Computed values

With r2SCAN, we obtain for an O atom (bonded to 3 Ga; 2.82 Å from the defect) at an O vacancy holding one H (charge +1; as H on metal; the missing O was bonded to 3 Ga; nearest metals Ga at 1.9 Å, Ga at 2.2 Å, Ga at 2.2 Å, Ga at 3.2 Å and Ga at 3.4 Å) in non-crystalline Ga2O3 (remark: not checked against measurements; a learned potential made the glass; without the cell's charged background, about 0.2 eV higher per unit of positive charge; with the core hole its sign may differ) an initial-state O 1s core-level binding energy shift relative to the O average in the defect-free film of 0.61 eV and an initial-state ΔBE(O 1s) vs. the same atom without the defect of 0.40 eV.